DFT results

## Ru2In2Ga (space group P4/mbm)
DFT-r2SCAN results
nearest neighbours (Ru–Ga): 2.49 Å
nearest neighbours (Ru–In): 2.72 Å

## Pu2PaTl3Se6 (space group C2/m)
r2SCAN+rVV10 results
nearest neighbours (Pa–Se): 2.87 Å
nearest neighbours (Pu–Se): 2.96 Å
nearest neighbours (Tl–Se): 3.29 Å

## VTiCP (space group P-6m2)
DFT-r2SCAN results
nearest neighbours (V–C): 2.10 Å
nearest neighbours (Ti–C): 2.14 Å
nearest neighbours (V–P): 2.41 Å
nearest neighbours (Ti–P): 2.49 Å

## PrTmS3 (space group P21/m)
DFT-r2SCAN results
nearest neighbours (Tm–S): 2.60 Å
nearest neighbours (Pr–S): 2.85 Å

## MgTe (space group P6_3/mmc)
r2SCAN+rVV10 results
nearest neighbours (Mg–Te): 2.96 Å

## Ca3Zr2SnN6 (space group C2/m)
DFT-r2SCAN results
nearest neighbours (Zr–N): 2.25 Å
nearest neighbours (Sn–N): 2.29 Å
nearest neighbours (Ca–N): 2.46 Å

## Pu3SeBr7 (space group P3m1)
r2SCAN+rVV10 results
nearest neighbours (Pu–Se): 2.82 Å
nearest neighbours (Pu–Br): 2.87 Å

## NaCe3Br8 (space group R-3m)
r2SCAN+U results
nearest neighbours (Ce–Br): 2.99 Å
nearest neighbours (Na–Br): 3.00 Å

## NiCe3S6 (space group Cmc2_1)
DFT-r2SCAN results
nearest neighbours (Ni–S): 2.29 Å
nearest neighbours (Ce–S): 2.78 Å

## VH2Cl6 (space group C2)
r2SCAN+U+rVV10 results
nearest neighbours (H–Cl): 1.31 Å
nearest neighbours (V–Cl): 2.14 Å

## ordered Sn0.5Ge0.5Se2 (space group P-42c)
r2SCAN+rVV10 results
nearest neighbours (Ge–Se): 2.37 Å
nearest neighbours (Sn–Se): 2.55 Å

## Rb3Y3PtO8 (space group R-3m)
DFT-r2SCAN results
nearest neighbours (Pt–O): 2.10 Å
nearest neighbours (Y–O): 2.25 Å
nearest neighbours (Rb–O): 2.88 Å

## Mn2FrF6 (space group Fd-3m)
r2SCAN+U results
nearest neighbours (Mn–F): 2.00 Å
nearest neighbours (Fr–F): 3.29 Å

## Ba2RhZn3Sn4 (space group P-4m2)
DFT-r2SCAN results
nearest neighbours (Rh–Sn): 2.70 Å
nearest neighbours (Zn–Sn): 2.70 Å
nearest neighbours (Ba–Rh): 3.56 Å

## Ga2KRbH8 (space group R-3)
DFT-r2SCAN results
nearest neighbours (Ga–H): 1.58 Å
nearest neighbours (K–H): 2.79 Å
nearest neighbours (Rb–H): 2.99 Å

## FeNi4S4 (space group I-42m)
DFT-r2SCAN results
nearest neighbours (Ni–S): 2.20 Å
nearest neighbours (Fe–S): 2.23 Å

## Al4Au3NiLa2 (space group P-4m2)
DFT-r2SCAN results
nearest neighbours (Au–Al): 2.52 Å
nearest neighbours (Ni–Al): 2.52 Å
nearest neighbours (La–Au): 3.35 Å

## Ga2Ag3Sr2 (space group Cmcm)
DFT-r2SCAN results
nearest neighbours (Ga–Ga): 2.70 Å
nearest neighbours (Ag–Ga): 2.71 Å
nearest neighbours (Sr–Ag): 3.26 Å

## AuZrY (space group P2_1/m)
DFT-r2SCAN results
nearest neighbours (Zr–Au): 2.77 Å
nearest neighbours (Y–Au): 3.04 Å

## PaHgCuTe3 (space group P2_1/m)
r2SCAN+rVV10 results
nearest neighbours (Cu–Te): 2.61 Å
nearest neighbours (Pa–Te): 2.91 Å
nearest neighbours (Hg–Te): 3.51 Å

## Pb2Cs3P7O21 (space group P-1)
DFT-r2SCAN results
nearest neighbours (P–O): 1.48 Å
nearest neighbours (Pb–O): 2.48 Å
nearest neighbours (Cs–O): 3.00 Å

## HfPd9Sn2 (space group P4/mmm)
DFT-r2SCAN results
nearest neighbours (Hf–Pd): 2.80 Å
nearest neighbours (Pd–Pd): 2.80 Å
nearest neighbours (Pd–Sn): 2.83 Å

## CsCl-type AgMg
DFT-r2SCAN results
nearest neighbours (Mg–Ag): 2.86 Å

## PbCs2As2S6 (space group P-3m1)
r2SCAN+rVV10 results
nearest neighbours (As–S): 2.24 Å
nearest neighbours (Pb–S): 2.70 Å
nearest neighbours (Cs–S): 3.64 Å